Calculated properties

Q: What does HSE06 ΔSCF on r²SCAN+rVV10 geometries give for CH3-terminated Si(111) (one CH3 per surface Si atom)?
A: The interior Si 2p3/2 BE (depth ≈ 5 Å, vs. E_vac, one-point calibration to experiment) is 103.15 eV.

Task: estimate the HSE06 ΔSCF on r²SCAN+rVV10 geometries result for a Si atom (in C6H18N3Si; bonded to 3 N, and to O of the surface) of the adsorbed product of the step O-H* + SiH(NMe2)3 → O-Si(NMe2)3* + H2 on α-cristobalite SiO2(101) with 4.9 single silanols per nm² (coverage 0.61 per nm²) (remark: its lab check passed, but had no case like this; the product may have lower forms).
Answer: Si 2p3/2 binding energy (referenced to the vacuum level of the adsorbate-free surface, calibrated to one measured line) 107.09 eV and Si 2p3/2 relative binding energy (substrate line set to zero) -1.60 eV

Q: What does r²SCAN ΔSCF on r²SCAN+rVV10 geometries give for a surface Si atom (bonded to 4 Ni and Si, and to C of the adsorbate; 0.2 Å above the adsorbate-free surface's top heavy atom) beside reacted AlMeCl2 (split into AlCl2 (on Ni and Si) and CH3 (on Si)) on bare NiSi(010), in the setting Pnma, whose b is the shortest axis (coverage 0.89 per nm²) (remark: its lab check passed, but had no case like this; the thin slab distorts; the surface is metastable, as it has a lower form; other products may be lower)?
A: The E_B(Si 2p3/2) (E_F = 0, calibrated to one experimental line) is 99.15 eV, the Si 2p3/2 relative binding energy (substrate line set to zero) is -0.42 eV, the initial-state contribution to the substrate-referenced silicon 2p3/2 binding-energy shift is -0.50 eV and the screening component of the substrate-referenced silicon 2p3/2 binding-energy shift is 0.08 eV.

Q: What does PBEsol ΔSCF on r²SCAN+rVV10 geometries give for a surface Si atom (bonded to 3 Co, and to N of the adsorbate; 0.2 Å above the adsorbate-free surface's top heavy atom) beside intact adsorbed SiMe3(NMe2) on clean Si-Co-Si trilayer-terminated CoSi2(111) (0.91 nm⁻² coverage) (remark: its lab check passed, but had no case like this)?
A: The E_B(Si 2p3/2) (E_F = 0, calibrated to one experimental line) is 99.51 eV and the Si 2p3/2 relative binding energy (substrate line set to zero) is -0.07 eV.